DFT results

Calculations on KHgScBr6 (P-31c) with r2SCAN+rVV10 yield a field gradient Vzz (K) of -0.27 ×10²¹ V/m², a field gradient's asymmetry (K) of 0.00, a quadrupole coupling size (K) of 0.401 MHz, a highest NQR line (K) of 0.200 MHz, a field gradient Vzz (Sc) of -0.33 ×10²¹ V/m² and a field gradient's asymmetry (Sc) of 0.00.

Calculations on RhRuFeSi (F-43m, no. 216) with r2SCAN yield a magnetisation of 1.05 T and a spin polarisation at Fermi level of -54 %.

Calculations on Cr2CuSe4 (Fd-3m, no. 227) with r2SCAN yield an interband ε2 (0.5 eV) of 31, an interband ε2 (0.75 eV) of 25, an interband ε2 (1 eV) of 5.1, an interband ε2 (1.25 eV) of 3.1, an interband ε2 (1.5 eV) of 4.3 and an interband ε2 (2 eV) of 8.4.

Calculations on Ca2YAgSe4 (P2/m) with HSE06 yield a calculated band gap of 1.61 eV.

With r2SCAN+rVV10, we obtain for C4H5BK2O7 (P2_12_12_1, no. 19) a mean Bader charge (K) of 0.89 e, a mean Bader charge (H) of 0.42 e, a mean Bader charge (B) of 2.42 e, a mean Bader charge (C) of 0.83 e and a mean Bader charge (O) of -1.37 e.

With r2SCAN+rVV10, we obtain for Sr4RaSe5 (C2/m, no. 12) a hole mass (at 12° from [101]) of 0.83 m_e, a hole mass (along b) of 0.89 m_e and a hole mass (at 7° from [10−1]) of 0.93 m_e.

Calculations on KCrP2Se2S5 (C2) with r2SCAN+rVV10 yield a quadrupole coupling size (Cr) of 4.28 MHz, a highest NQR line (Cr) of 2.14 MHz, a field gradient Vzz (P) of 3.33 ×10²¹ V/m², a field gradient's asymmetry (P) of 0.14, a field gradient Vzz (Se) of 43.1 ×10²¹ V/m² and a field gradient's asymmetry (Se) of 0.59.

With HSE06, we obtain for Sr2CaIrO6 (I4/m) a calculated least direct gap of 2.02 eV.

Calculations on Al2Zn2Ag3 (P-1, no. 2) with r2SCAN yield a colour CIELAB (L*) of 90, a colour CIELAB (a*) of -1, a colour CIELAB (b*) of 0.00 and a colour CIELAB (C*) of 1.

Calculations on Pt4Ca3Ge4 (Immm, no. 71) with r2SCAN yield an interband ε2 (0.5 eV) of 53, an interband ε2 (0.75 eV) of 57, an interband ε2 (1 eV) of 27, an interband ε2 (1.25 eV) of 23, an interband ε2 (1.5 eV) of 18 and an interband ε2 (2 eV) of 11.

With r2SCAN+rVV10 shifted to the HSE06 gap, we obtain for PuMgRbSe3 (Cmcm, no. 63) a refractive index at long wavelengths of 2.11, an electronic permittivity of 4.46, a refractive index at 589 nm of 2.19, a birefringence at long wavelengths of 0.160, a birefringence at 589 nm of 0.199 and an onset of direct absorption at 1 per μm of 2.89 eV.

Calculations on GaAg2Mg6 (Immm, no. 71) with r2SCAN yield a states at the Fermi level of 0.31 per eV per atom.

When SiS2 (orthorhombic, Ibam) is measured, the density is 2.04 g/cm³. With r2SCAN+rVV10, we obtain for CdI2-type silicon disulfide a shear modulus of 32.4 GPa, a Young's modulus of 78.9 GPa, a Poisson ratio of 0.22, a density of 2.79 g/cm³, a hydrostatic bulk modulus of 28.0 GPa and a universal anisotropy index of 9.6.

With r2SCAN, we obtain for SnPt2Ca2 (C2/c, no. 15) an elastic constant (C44) of 28.1 GPa, an elastic constant (C55) of 38.1 GPa, an elastic constant (C66) of 44.0 GPa, an elastic constant (C15) of -12.8 GPa, an elastic constant (C25) of 2.7 GPa and an elastic constant (C35) of -11.9 GPa.

With r2SCAN, we obtain for Ti2FeCoPt2Al2 (P-4m2) a nearest neighbours (Ti–Fe) of 2.62 Å, a nearest neighbours (Ti–Pt) of 2.62 Å, a nearest neighbours (Co–Al) of 2.63 Å and a nearest neighbours (Pt–Al) of 2.63 Å.

Calculations on Mo2NpK3O10 (P-1, no. 2) with r2SCAN yield an electron density of states mass of 19 m_e, an effective density of conduction states at 300 K of 2.1e+21 per cm³, a distance to the next conduction band of its spin of 0.04 eV, a hole density of states mass of 23 m_e, an effective density of valence states at 300 K of 2.7e+21 per cm³ and a distance to the next valence band of its spin of 0.04 eV.